Calculated properties

[rMS-RPBEl] hexagonal NbTe in P6₃/mmc, no. 194: density of states within about 0.2 eV of the Fermi energy = 0.725 states/eV per atom, average vF = 4.653 10⁵ m/s
[PBEsol] rhombohedral Zr₂VAl₃ in R3̄m, no. 166, +2.4% uniaxial strain along [0001], other dimensions held: density of states within about 0.2 eV of the Fermi energy = 0.990 states/eV per atom, spin polarization ratio near the Fermi energy = -3.70 %, maximum spin magnetic moment on a single atom = 0.347 μ_B, strain energy Es = 7.016 meV/atom, σ (uniaxial, tension positive) = 5.423 GPa